Formula; Case; Theory; Remark; e33 piezoelectric coefficient [C/m2]; e31 piezoelectric coefficient [C/m2]; e15 piezoelectric coefficient [C/m2]; Effective thin-film piezoelectric coefficient e31,f [C/m2]
(Na, Y)-codoped w-ZnO with Na on 4.17% and Y on 4.17% of cation sites; zero stress, single Zn44Na2Y2O48 SQS, monodomain state; DFT (LDA); not checked against measurements; 1.54; -0.69; -0.51; -1.61